1. α-cristobalite SiO2(101) with 4.9 single silanols per nm², reaction O-SiH(NMe2)2* + tBuOH → O-SiH(NMe2)(OtBu)* + HNMe2 (co-reactant's ligand exchange; following O-H* + SiH(NMe2)3 → O-SiH(NMe2)2* + HNMe2; the grafted Si is bonded to one O of the surface), 1.63 nm² cell: rev-vdW-DF2//r2SCAN+rVV10 (remark: not checked against measurements) adsorption energy before reaction (negative if bound) -0.82 eV, reaction energy (from the separated reactants to the separated products) -0.37 eV, reaction energy (from the separated reactants to the separated products, at the best site found) -0.56 eV, reaction energy (from the separated reactants to the adsorbed products, before desorption) -0.73 eV, desorption energy of the gaseous product 0.36 eV